Crystal & Space group & Functional & Remark & ΔE_mix vs. R-3m KNa2Au3P2 and R-3m KLi2Au3P2 [meV/atom] \\
\hline
Au3LiNaKP2 & R3m & SevenNet-0+D3(BJ) (machine-learned potential) & doubtful: the cell and its end members may not have kept one structure & 5.668 \\